DFT results

low-density non-crystalline InGaZnO$_{4}$ (mass density 5.53 g/cm³), O atom (neighbours Ga at 1.82 Å (which has 4 O), Zn at 1.94 Å (4 O), Zn at 2.00 Å (4 O), Zn at 2.27 Å (4 O); 2.47 Å from the defect) at interstitial H (charge 0; as H on metal; nearest metals Zn at 1.8 Å, Zn at 1.8 Å, Zn at 2.5 Å, Zn at 2.6 Å and Ga at 2.8 Å); LAK on r²SCAN geometries (remark: a learned potential made the glass; the structure isn't a minimum in HSE06; this form is never the stable one in HSE06); ¹⁷O a$_{iso}$ -30.7 MHz; principal value of A(¹⁷O) with the smallest magnitude -12.1 MHz; intermediate-magnitude principal value of the ¹⁷O hyperfine tensor -12.3 MHz; largest-magnitude ¹⁷O A-tensor principal component -67.8 MHz
a-In–Ga–Zn–O with cation ratio In:Ga:Zn = 1:2:1, O atom (neighbours Ga at 1.86 Å (which has 4 O), Zn at 1.89 Å (5 O), Ga at 1.92 Å (3 O), Zn at 2.41 Å (5 O); 2.72 Å from the defect) at an O vacancy (charge +1; the missing O was bonded to 2 Ga and 1 Zn; nearest metals Ga at 1.6 Å, Zn at 2.6 Å, Ga at 2.7 Å, Ga at 2.9 Å and Ga at 3.1 Å); HSE06 on r²SCAN geometries (remark: not checked against measurements; a learned potential made the glass; this form is never the stable one in HSE06); ¹⁷O a$_{iso}$ -76.5 MHz; principal value of A(¹⁷O) with the smallest magnitude -65.3 MHz; intermediate-magnitude principal value of the ¹⁷O hyperfine tensor -65.7 MHz; largest-magnitude ¹⁷O A-tensor principal component -98.5 MHz
Ga-Zn-O in the amorphous phase (Ga:Zn at. ratio 5:1), O atom (neighbours Ga at 1.80 Å (which has 4 O), Ga at 1.83 Å (3 O); 2.41 Å from the defect) at an O vacancy (charge +1; the missing O was bonded to 3 Ga; nearest metals Ga at 1.8 Å, Ga at 2.1 Å, Ga at 2.6 Å, Ga at 3.1 Å and Ga at 3.1 Å); r²SCAN (remark: not checked against measurements; a learned potential made the glass; this form is never the stable one in HSE06); ¹⁷O a$_{iso}$ -68.0 MHz; principal value of A(¹⁷O) with the smallest magnitude -50.0 MHz; intermediate-magnitude principal value of the ¹⁷O hyperfine tensor -52.0 MHz; largest-magnitude ¹⁷O A-tensor principal component -104 MHz
a-In–Ga–Zn–O with cation ratio In:Ga:Zn = 1:1:2, O atom (neighbours Zn at 1.95 Å (which has 4 O), Zn at 1.99 Å (4 O), In at 2.18 Å (5 O), In at 2.40 Å (5 O); 2.5 Å from the defect) at interstitial H (charge 0; as H on metal; nearest metals Zn at 1.7 Å, Zn at 1.7 Å, Ga at 2.7 Å, Zn at 3.1 Å and In at 3.2 Å); HSE06 on r²SCAN geometries (remark: a learned potential made the glass; the structure isn't a minimum in HSE06; this form is never the stable one in HSE06); ¹⁷O a$_{iso}$ -21.9 MHz; principal value of A(¹⁷O) with the smallest magnitude -3.8 MHz; intermediate-magnitude principal value of the ¹⁷O hyperfine tensor -4.2 MHz; largest-magnitude ¹⁷O A-tensor principal component -57.6 MHz
a-In–Ga–Zn–O with cation ratio In:Ga:Zn = 1:3:6, O atom (neighbours Zn at 1.94 Å (which has 3 O), Zn at 1.97 Å (4 O), Zn at 2.00 Å (4 O), Zn at 2.12 Å (5 O); 3.02 Å from the defect) at an O vacancy (charge +1; the missing O was bonded to 1 In, 1 Ga and 2 Zn; nearest metals Zn at 1.8 Å, Zn at 1.9 Å, Ga at 2.3 Å, In at 2.5 Å and Zn at 2.8 Å); r²SCAN (remark: not checked against measurements; a learned potential made the glass; this form is never the stable one in HSE06); ¹⁷O a$_{iso}$ -47.5 MHz; principal value of A(¹⁷O) with the smallest magnitude -37.7 MHz; intermediate-magnitude principal value of the ¹⁷O hyperfine tensor -37.8 MHz; largest-magnitude ¹⁷O A-tensor principal component -66.8 MHz
a-In–Ga–Zn–O with cation ratio In:Ga:Zn = 2:1:1, O atom (neighbours In at 2.05 Å (which has 5 O), In at 2.10 Å (5 O), In at 2.12 Å (4 O); 2.32 Å from the defect) at an O vacancy (charge +1; the missing O was bonded to 3 In; nearest metals In at 1.8 Å, In at 2.1 Å, In at 2.3 Å, In at 3.1 Å and Ga at 3.3 Å); LAK on r²SCAN geometries (remark: not checked against measurements; a learned potential made the glass; it may ionize in a larger cell; this form is never the stable one in HSE06); ¹⁷O a$_{iso}$ -88.0 MHz; principal value of A(¹⁷O) with the smallest magnitude -82.0 MHz; intermediate-magnitude principal value of the ¹⁷O hyperfine tensor -82.0 MHz; largest-magnitude ¹⁷O A-tensor principal component -101 MHz